According to evGW0, cristobalite-type BPO₄ (space group I4̄, #82) (on the r2SCAN structure) has a calculated min. direct gap of 11.91 eV.